First-principles data

formula	symmetry	system	functional	remark	result
Si	-	substitutional Ta dopant, charge 0, spin 1/2, about D2d symmetry, nucleus: Ta with 4 Si at 2.51 Å, part of the defect and with the most spin	HSE	transition-metal guests' couplings missed their lab check; the orbital term is left out, and may be large; the isotropic part lacks core polarization; in a test radical the isotropic part was over 25% off the all-electron value	A_dip(¹⁸¹Ta) (A∥ = A_iso + 2A_dip) -42.8 MHz
loss of one I atom from adsorbed CH₃I to the Mo(321) surface, leaving CH₃* and I*	-	-	rev-vdW-DF2	this method missed its lab check	energy barrier for the surface reaction from the adsorbed initial state 0.09 eV; ETS relative to the gas-phase reactant -1.21 eV
neutral Tc atom interacting with a neutral Ag atom in vacuum	-	lowest electronic state found, relative to the separated-atom limit	scalar-relativistic CCSD(T)	not checked against measurements	potential energy of interaction with the atoms 2 Å apart 1.977 eV; potential energy of interaction with the atoms 2.2 Å apart -0.004 eV
F-terminated Si₀.₅Ge₀.₅(100)-(2×1) surface with one F per dimer atom	-	etch step F2(g) → F (on a further Si and a further Ge) + F (on its neighbour Ge), with the surface's Si-Ge parted (the first reaction of F2 near the Ge-Ge back bond of (*Ge)2(*SiF)GeF), 1.22 nm² surface cell	transition-state theory on HSE06-D3(BJ)//r2SCAN+rVV10	r2SCAN+rVV10 missed its lab check on barriers; another bond may react more easily; one random arrangement of the alloy	log10 of the rate of passing over the activation barrier in s⁻¹ per available site, gas reactant at 1 Torr, 25 °C 1.0; log10 of the rate of passing over the activation barrier in s⁻¹ per available site, gas reactant at 1 Torr, 250 °C 1.9; log10 of the rate of passing over the activation barrier in s⁻¹ per available site, gas reactant at 1 Torr, 600 °C 2.5
4H-SiC	P63mc	W on Si's site, on the quasi-cubic site of Si, net spin 1 μB at charge +1 and 2 μB at charge 0	r²SCAN	-	ΔQ (+1/0) 0.70 amu^½ Å; largest shift in atomic position between the relaxed +1 and 0 charge states 0.05 angstrom
monoclinic HfO₂	P2₁/c, No. 14	Ti in an interstitial position, charge +1, spin 1/2, about Ci symmetry, nucleus: O with 1 Ti at 2.02 Å and 3 Hf at 2.15 to 2.17 Å, 2.02 Å from the atom with the most spin, mean of 2 alike	PBEsol on HSE06 geometries	-	isotropic hyperfine parameter a for ¹⁷O 1.94 MHz; ¹⁷O dipolar hyperfine coupling T (A∥ = a_iso + 2T) -3.90 MHz; ¹⁷O quadrupole coupling constant 1.01 MHz; local spin population from Voronoi analysis 0.037 electrons
OH-terminated amorphous SiO₂ (4.1 OH nm⁻²)	-	trichloro(cyclopentadienyl)hafnium adsorbed on a full inhibitor layer of acetic acid (bound by AcOH + OH* → C2H3O2* + H2O; 3.4 per nm²), 1.45 nm² supercell	rev-vdW-DF2//r2SCAN+rVV10	not checked against measurements; one patch of a glass that a learned potential made; the slab has a lower form	non-dissociative adsorption energy (negative if bound) -0.78 eV
gaseous YHEt2	-	name: diethylhydridoyttrium	ωB97M-V without VV10//ωB97X-D3(BJ)	not checked against measurements	isotropic static electronic polarizability 14.7 Å^3
a Si dangling bond (backed by three C) near the interface of SiO2 on the polar faces of 4H-SiC	-	0.8 Å into the 4H-SiC from interface 1, the Si face, (0001), of 4H-SiC against SiO2, total charge 0, reaction: Si-H + NH3 → Si-NH2 + H2	HSE	one path at one site in one model; the bonds that change differ from those named; not checked against measurements	energy of reaction (final minus initial state) 0.18 eV
beta-Si3N4	P63/m	Si on N's site next to a vacancy of N, charge -3, spin 1/2, on the N site with 3 Si at a mean 1.74 Å and the N site with 3 Si at a mean 1.74 Å, about C1 symmetry, nucleus: Si with 3 N at 1.75 to 1.80 Å and 1 Si at 2.18 Å, 5.21 Å from the atom with the most spin	DD-PBE0 on HSE06 geometries	-	local spin population from Voronoi analysis 0.014 electrons
neutral F atom interacting with a neutral La atom in vacuum	-	lowest-energy spin-unrestricted solution found	scalar-relativistic r2SCAN	-	spin-squared expectation value ⟨S²⟩ at 0.2 Å 0.00; spin-squared expectation value ⟨S²⟩ at 0.25 Å 0.00; spin-squared expectation value ⟨S²⟩ at 0.3 Å 0.00; spin-squared expectation value ⟨S²⟩ at 0.4 Å 2.00; spin-squared expectation value ⟨S²⟩ at 0.45 Å 6.01; spin-squared expectation value ⟨S²⟩ at 0.5 Å 6.01
CO₂* → CO* + O* on Ir(111) precovered with 3.9 CH/nm²	-	surface cell area 1.03 nm²	RPBE//rev-vdW-DF2	not checked against measurements	reaction energy for separately adsorbed reactants and products 0.18 eV
gas-phase dissociative ionization e⁻ + Si(allyl)H3 → Si(allyl)H2⁺ + H + 2 e⁻	-	-	r2SCAN-D4//ωB97X-D3(BJ)	not checked against measurements	thermodynamic threshold (T = 0 K) 10.25 eV
bare Ru(0001)	-	ordered monolayer of the thiol C12H23F3S (R-SH → RS* + ½ H2, R = 12,12,12-trifluorododecyl), 3.17 molecules per nm², 1 per cell	rev-vdW-DF2	this kind of calculation missed its lab check	coating thickness t (highest atom of the surface before coating to highest atom of the monolayer, H ignored) 11.5 angstrom
TiAl	P4/mmm, No. 123	free-standing (001) nanofilm (thickness 1.83 nm), 9 atomic layers thick, Al-terminated on both sides, indices refer to the four-atom unit cell	r²SCAN	-	optimized spacing between layers 1 and 2, counted from the top surface 1.875 angstrom; optimized spacing between layers 2 and 3, counted from the top surface 2.067 angstrom; optimized spacing between layers 3 and 4, counted from the top surface 2.027 angstrom
InGaZnO4	P2/m	Si on Ga's site next to a vacancy of In, Ga and Zn ordered in rows, charge -1, spin 1/2, on the In site with 6 O at a mean 2.19 Å, about C1 symmetry, nucleus: Zn with 5 O at 1.96 to 2.18 Å, 2.02 Å from the atom with the most spin	PBEsol on HSE06 geometries	the isotropic part lacks core polarization	isotropic hyperfine coupling constant of ⁶⁷Zn -21.4 MHz; b(⁶⁷Zn) (hyperfine convention A∥ = a + 2b) 4.37 MHz